Simulation summary

Formula, System, Method, Remark, "lg θ_eq for molecular adsorption at 250 °C, with no reactions considered"
amorphous WO3 with 4.1 OH per nm² (a model of tungsten's native oxide), "tricarbonyl(trimethylenemethane)ruthenium adsorbed on a full inhibitor layer of 3-hexyne (bound by hexyne + H* → C6H11*; 2.7 per nm²), 1.46 nm² cell, gas at 10 Pa", transition-state theory on r2SCAN+rVV10, not checked against measurements; one patch of a glass that a learned potential made; with estimated vibrations, -7.8